At the ωB97X-D3(BJ) level, the transition state of the gas-phase protolysis MoH2(EtCp)2 + HCOOH → MoH2(EtCp)(HCOO) + EtCpH (singlet path; EtCpH: 1-ethylcyclopentadiene) shows an incipient H–C bond distance of 1.13 Å and a H–C Mayer bond order (forming bond) of 0.85.
At the r2SCAN+rVV10 level, layered hexagonal (held flat) GaN with Be on 16.7% of the cation sites and Si on 16.7% of the cation sites (stress-free, one quasi-random Ga32Be8Si8N48 cell) (remark: not checked against measurements) shows a unit-cell edge length a of 3.187 Å and a c-axis lattice constant of 4.682 Å.
At the LAK on r2SCAN geometries level, an O atom (bonded to 3 Ga; 3.06 Å from the defect) at interstitial H (charge +1; as a hydroxyl; nearest metals Ga at 2.5 Å, Ga at 2.5 Å, Zn at 2.9 Å, In at 3.0 Å and In at 4.0 Å) in amorphous InGaZnO_x (In/Ga/Zn molar ratio 1/2/1) (remark: such values missed their lab check; a learned potential made the glass; includes a lasting rearrangement of the glass) shows an oxygen-17 quadrupolar coupling C_Q of 3.92 MHz.
According to HSE06 on r2SCAN geometries, an In atom (neighbours O at 2.10, 2.12, 2.13, 2.14 and 2.37 Å; nearest metal In at 3.11 Å; 2.0 Å from the defect) with the most spin in its sphere at an O vacancy with one H 3.6 Å away (charge 0; as H on metal; the missing O was bonded to 4 In; the metals nearest to the vacant site are In at 2.0 Å, In at 2.2 Å, In at 2.4 Å, In at 2.5 Å and In at 3.5 Å) in amorphous In-Zn oxide (In:Zn = 5:1) (remark: a learned potential made the glass; it may ionize in a larger cell; this form is never the stable one in HSE06) has a Ns↑ − Ns↓ in the atom's PAW sphere of 0.056 electrons, a spin-up minus spin-down p occupancy of the atom's PAW sphere of 0.039 electrons and a d component of the site-projected spin magnetisation (PAW sphere) of 0.011 electrons.
At the r2SCAN+rVV10 level, monoclinic P21/c HfO2 with 6.25% cation-site La doping and 1.56% of O sites vacant for charge compensation (polar-phase (001) in-plane lattice, ε∥ = +3%, this phase in its lowest-energy epitaxial orientation, single quasirandom Hf30La2O63 supercell) shows a mean O bond length of 2.137 Å.
According to r2SCAN+rVV10, an N atom (in C2H6N; bonded to 2 C, and to Hf of the surface) of the adsorbed product of the step Zr(NMe2)4 → Zr(NMe2)3* + NMe2* on pristine (-111) facet of m-HfO2 (adsorbate coverage of 0.76 per nm²) (remark: the product may have lower forms) has a bond length d(N-C) of 1.45 Å, a N–Hf(surf) bond length of 2.08 Å and a vertical distance above the highest heavy atom of the adsorbate-free surface of 1.3 Å.
According to LAK on r2SCAN geometries, an In atom (bonded to 5 O at 2.00 to 2.18 Å) (the lower in coupling of 2 such) in amorphous In-Ga oxide (In:Ga = 2:1) (defect-free, quenched sample 8) (remark: such values missed their lab check, which had only other elements; a learned potential made the glass) has a ¹¹⁵In nuclear quadrupole coupling constant (C_Q) of 139 MHz.
At the B3LYP-D4/C-PCM level, the second transition state in the aqueous cleavage of the Si-Si bond of Si(OH)3-Si(SiH3)(GeH3)2 (a cluster model of SiGe) by HF2⁻ (3 further explicit waters, etchant at 1 mol/L, associative path; at this point: Si-Si breaks) shows a d(Si–Si) for the bond to the leaving group of 2.800 Å and an unsigned wavenumber of the imaginary mode of 50 1/cm.
According to r2SCAN+rVV10, the reaction PH3(g) + CH3* → PH2* + CH4(g) (exchange with a surface group; the molecule's H atom bonds to the surface group's C atom, and the rest of the molecule stays on the surface) at a surface In atom on otherwise unpassivated InAs(110) surface (neighbouring As atom carrying H, lateral cell area 1.57 nm²) has a zero-point vibrational contribution to the activation energy out of the adsorbed precursor state of -0.08 eV, a zero-point vibrational energy (ZPVE) correction to the TS energy, relative to the separated reactants of -0.02 eV, a ΔZPE_ads before reaction of 0.06 eV and a ZPE correction to the reaction energy, separated reactants → separated products of 0.06 eV.
According to rev-vdW-DF2, RhCl(CO)2 adsorbed on the Cl-precovered (5.9 nm⁻²), Al/Rh-terminated RhAl(110) surface (in-plane cell area 1.01 nm²) (remark: an adsorbed state may be short-lived) has a longest carbon-oxygen bond length in the adsorbate of 1.17 Å and a Rh–Cl bond length in the adsorbate of 2.54 Å.
At the DFT (r2SCAN) level, antimony diffusing by the vacancy mechanism in TaN [P-6m2] (substitutional on the Ta site, paired with V_Ta) shows a Bader charge of Sb in the lowest-energy configuration of 1.06 e, a magnetic moment of Sb in the lowest-energy state of 0.01 Bohr magnetons, a relaxation volume Ω_rel of the lowest-energy state of 1.2 Å3 and a shortest Sb–N interatomic distance in the most stable configuration of 2.20 Å.
According to HSE06-D3(BJ)//r2SCAN+rVV10, the reaction Cl* + H* → HCl(g) (recombinative desorption) at neighbouring atoms of two dimers in one row (Ge-Cl and Ge-H) on otherwise clean Ge0.875Sn0.125(001)-2×1, strained to the lattice of Ge (−1.9%) (2.56 nm² cell) (remark: not checked against measurements; a state with two lone dangling bonds may have a lower, spin-polarized form; one random arrangement of the alloy) has a reaction energy including product desorption of 1.72 eV, a reaction energy to the adsorbed products, before desorption of 1.41 eV and a ΔE_des of the gaseous product of 0.31 eV.
At the r2SCAN + a Boltzmann size-effect model level, MoPt2-type WPt2 (monocrystalline with (011) top facet, current flow in the plane of that facet and normal to [100], zero surface specularity) (remark: not checked against measurements; its bulk resistivity comes from a calculation that missed its lab check) shows a resistivity of a 5 nm wide square wire at 295 K of 78.1 micro-ohm cm, a resistivity of a 10 nm wide square wire at 295 K of 56.0 micro-ohm cm and a resistivity of a 20 nm wide square wire at 295 K of 44.9 micro-ohm cm.
According to one-shot HSE06 on r2SCAN+rVV10 orbitals and geometries, a free-standing (101) film of 8 cation layers cut from polar orthorhombic (Pca21) Hf0.5Zr0.5O2 (polar axis c, Hf and Zr in alternate planes, with 3 × (O added as a peroxide) on each face per 37 Å² cell) (remark: not checked against measurements) has a bulk energy of the parent phase with respect to monoclinic P21/c bulk of 66.1 meV per cation.
According to DFT (PBEsol), polar orthorhombic (Pca21) ZrO2 with Ca on 3.12% of the cation sites, compensating vacancies on 1.56% of the O sites and uncompensated vacancies on 3.12% of the O sites (stress-free, one quasi-random Zr31CaO61 cell, uniform polarization reversal with the polar and spacer layers swapping roles) (remark: the same calculation in r2SCAN+rVV10 missed its lab check; an electronic state is unsure; real films switch at far lower fields) has an Ec (intrinsic, max. path slope, forward) of 7.2 MV/cm and a theoretical intrinsic coercivity from the steepest slope of the polarization-reversal path, backward of 4.1 MV/cm.
According to DFT (r2SCAN), interstitial oxygen near the interfaces of a HfO2/SiO2 bilayer dielectric on Si(001) (0.9 Å into the amorphous HfO2 from interface 2, the first interface of SiO2 with HfO2, bonded to 1 Hf + 1 O + 1 Si at charge 0, bonded to 1 Hf + 2 Si at charge -2) (remark: one site in one model; shallow levels aren't counted; includes a wider rearrangement of the stack; the defect moves or rebonds away from this site; its depth differs with its charge) has a stable charge state throughout the Si band gap of -2 e.
According to DFT (r2SCAN), Tc replacing Ga in GaP (ground-state configuration in each charge state) (remark: not checked against measurements) has a (1+/0) CTL above the VBM of 0.07 eV, a pressure derivative of the (+1/0) level position above the valence-band maximum of -16 meV/GPa and a pressure coefficient of EC − ε(+1/0) of -3 meV/GPa.
According to HSE06-D3(BJ)//r2SCAN+rVV10, the reaction O-H* + Ni(acac)2 → O-Ni(acac)* + Hacac (first ligand exchange) on hydroxylated α-Al2O3(0001), with 15.3 bridging OH per nm² (1.37 nm² cell) (remark: r2SCAN+rVV10 missed its lab check on barriers; a spin crossing wasn't calculated) has an energy of the transition state above the separated reactants of -1.02 eV and an Eb,rev referenced to the adsorbed products of 0.35 eV.
According to r2SCAN on HSE06 geometries, the Sb_{Si}-P_{Ge} associate in zinc-blende SiGe [F-43m] (an ordered alloy, charge +1, spin 1/2, about C3v symmetry, nucleus: Sb with 3 Ge at 2.61 Å and 1 P at 2.76 Å, part of the defect, 2.76 Å from the atom with the most spin) has a CQ(¹²¹Sb) of -118 MHz and a site spin magnetisation (Voronoi-cell integration) of 0.218 electrons.
At the ωB97M-V//ωB97X-D3(BJ) level, the gas-phase reaction HfH2(CH3O)2 + H2 → HfH3(CH3O) + CH3OH (remark: this method missed its lab check on transition metals' reaction enthalpies) shows an enthalpy change of the reaction at 298 K of 194.7 kJ mol⁻¹, a reaction Gibbs energy ΔrG at 100 °C and 1 bar of 186.4 kJ mol⁻¹, a reaction Gibbs energy ΔrG at 200 °C and 1 bar of 183.7 kJ mol⁻¹, a reaction Gibbs energy ΔrG at 300 °C and 1 bar of 181.2 kJ mol⁻¹ and a reaction Gibbs energy ΔrG at 400 °C and 1 bar of 178.7 kJ mol⁻¹.
At the r2SCAN+rVV10//rev-vdW-DF2 level, the sublimation Li4(C4F9O)4(s) → Li4(C4F9O)4(g) (C4F9O has SMILES [O-]C(C(F)(F)F)(C(F)(F)F)C(F)(F)F) (molecular crystal, space group P21/c, 4 formula units per primitive cell) (remark: the same calculation in rev-vdW-DF2 missed its lab check on differences between like compounds; the molecule's bonding changes as it leaves the crystal) shows a sublimation energy excluding zero-point and thermal contributions of 138.4 kJ mol⁻¹ and a ΔH_sub(298 K) estimated as ΔE_static − 2RT of 133.4 kJ mol⁻¹.
According to ωB97X-D3(BJ), the gas-phase abstraction Co(Me-amd)2 + OH → Co(CH3NC(CH2)NCH3)(Me-amd) + H2O (Me-amd: N,N'-dimethylacetamidinate) (remark: a ground state's spin is unsure) has a ΔSr(T = 298 K, P = 1 bar) of 8.6 J/(mol K) and a reaction zero-point energy change ΔE_ZPE of -2.7 kJ mol⁻¹.
At the r2SCAN+rVV10 level, Hf(C5H5)(NMe2)3 on clean iridium (111) (non-dissociative adsorption, θ = 0.98 nm⁻²) (remark: partly dissociated, with a bond stretched by over 18%) shows an E_def(surface) of 0.62 eV, a ΔE_def of the adsorbate of 8.31 eV and an interaction energy of the strained adsorbate and surface in the distortion/interaction analysis of -12.17 eV.
At the transition-state theory on HSE06-D3(BJ)//r2SCAN+rVV10 level, the reaction N-H* + Ga(NMe2)3 → N-Ga(NMe2)2* + HNMe2 (first ligand exchange) on (0001)-oriented beta-Si3N4 with surface concentrations of 6.0 NH2/nm2 and 6.0 NH/nm2 (in-plane supercell area of 1.50 nm²) (remark: r2SCAN+rVV10 missed its lab check on barriers; the products lie above the transition state) shows a log10 of the first-order rate constant in s⁻¹ for barrier crossing from the adsorbed state at 100 °C of 5.9, a log10 of the first-order rate constant in s⁻¹ for barrier crossing from the adsorbed state at 200 °C of 7.3, a log10 of the first-order rate constant in s⁻¹ for barrier crossing from the adsorbed state at 300 °C of 8.3 and a log10 of the first-order rate constant in s⁻¹ for barrier crossing from the adsorbed state at 400 °C of 9.0.